Calculated properties

r2SCAN run on Na3SrTaO5 in P-1, No. 2 finished: formation energy = -2.59 eV per atom
r²SCAN+rVV10 run on KLa2CuTe6 in C2/c, No. 15 finished: net magnetic moment = 0.00 μB per atom
r²SCAN+rVV10 run on KTl3Br4 in Pm-3m, No. 221 finished: net magnetic moment = 0.00 μB per atom
PBE run on TaIr6Zn in Fm-3m, No. 225 finished: bulk modulus = 295 GPa
r2SCAN run on CaPrAlO4 in I4mm, No. 107 finished: formation energy = -3.46 eV per atom
r2SCAN run on Ba2CaHgO4 in P4/mmm, No. 123 finished: volume = 21.2 Å³ per atom
r2SCAN run on NaLa3Fe4O12 in I4/mmm, No. 139 finished: net magnetic moment = 0.00 μB per atom
r²SCAN+D4 run on Hg9O8Cl2 in P-1, No. 2 finished: net magnetic moment = 0.00 μB per atom
HSE06 run on SrHgHf2O6 in R32, No. 155 finished: calculated band gap = 3.20 eV
r2SCAN run on zinc-blende InP in F-43m finished: density = 4.70 g/cm³, energy above competing phases = -281 meV/atom, cohesive energy = 3.27 eV/atom [measured: density = 4.787 g/cm³ (300 K), cohesive energy = 155 kcal/mol (four-coordinate structure)]
r²SCAN+rVV10 run on SbSBr in Pnma, No. 62 finished: density = 4.83 g/cm³, energy above competing phases = -46 meV/atom, cohesive energy = 2.97 eV/atom [measured: density = 4.94 g/cm³ (298 K, X-ray)]
r2SCAN run on Li2RaEuH6 in P4/mmm, No. 123 finished: shear modulus = 42.1 GPa, Young's modulus = 94 GPa
r2SCAN run on LaMnNiGe2 in I-4m2, No. 119 finished: net magnetic moment = 0.83 μB per atom
PBE run on YMg2Ni in Cmcm, No. 63 finished: volume = 20.9 Å³ per atom
PBE, from the elastic constants run on UCo in I213, No. 199 finished: longitudinal sound speed of a polycrystal = 4.14 km/s, shear sound speed of a polycrystal = 1.94 km/s, Debye temperature from the elastic constants = 253 K
r²SCAN+rVV10 run on tetradymite-type Sb2Te2Se finished: density = 6.18 g/cm³, energy above competing phases = -12 meV/atom, cohesive energy = 2.86 eV/atom
r2SCAN run on orthorhombic NaClO4 finished: net magnetic moment = 0.00 μB per atom
r2SCAN run on Fe4Ni5As5 in I-4, No. 82 finished: net magnetic moment = 1.21 μB per atom
r²SCAN+rVV10 run on LiCrVF6 in P42nm finished: density = 3.79 g/cm³, energy above competing phases = -7 meV/atom, cohesive energy = 4.89 eV/atom
PBE run on NaSmSe2 in Fd-3m finished: density = 5.09 g/cm³
PBE run on Ba2Cr4SiAs3 in P4mm, No. 99 finished: net magnetic moment = 0.00 μB per atom
r2SCAN run on Hf3Co3Ga3H2 in P-62m finished: formation energy = -0.49 eV per atom
PBE run on NaYF4 in P1, No. 1 finished: volume = 12.6 Å³ per atom
r²SCAN+rVV10 run on Cs2Zn3TeS3 in Cm finished: density = 4.62 g/cm³, energy above competing phases = 30 meV/atom, cohesive energy = 3.12 eV/atom